- bilayer of BiTeBr (Te-Bi-Br from the bottom) on BiTeBr (Br-Bi-Te from the bottom) in AcB AcB stacking, atomic planes listed from the bottom, A/B/C for anions and a/b/c for cations: LDA (remark: not checked against measurements) energy above the AcB CbA stacking -37.20 meV per unit cell, vdW gap d_vdW (atomic plane to atomic plane) 2.827 Å, interlayer shear mode frequency in the rigid-layer approximation 19.6 cm⁻¹, wavenumber of the rigid-layer breathing mode 26.5 cm⁻¹